Simulation summary

Compound  Space group  Case  Theory  Remark  Energy of substitution [eV]
monoclinic C3Ta2V  C2/m  Mo_Ta, 1/10 substitution  MACE-MPA-0 (machine-learned potential)  -  1.3
GeSiC2  P-4m2  Sb substituting for Ge, 1 in 8  PET-OMat-S (machine-learned potential)  -  2.0
ZnS  Cm  I substituting for S (site 4 of 5), 1 in 15  DFT (PBE)  doubtful  2.5
triclinic Al11Mn4  -  Co_Mn (site 1 of 2), 1/8 substitution  DFT (PBE)  -  -0.4
tetragonal GaLi2PTe  P4/mmm  Se_P, 1/5 substitution  DFT (PBE)  doubtful  -1.0
orthorhombic LiO4Ti2  Imm2  H_O (site 3 of 4), 1/20 substitution  RPBE  doubtful: it includes the strain energy of another functional's geometry  4.8
Al2InGaP3As  Cm  Zn substituting for Al (next to 2 As and 2 P), 1 in 12  PBE+D4  doubtful: it includes the strain energy of another functional's geometry  1.3
tetragonal LaRuSi  P4/nmm  Ni_Ru, 1/8 substitution  DFT (PBE)  doubtful: it includes the strain energy of another functional's geometry  0.2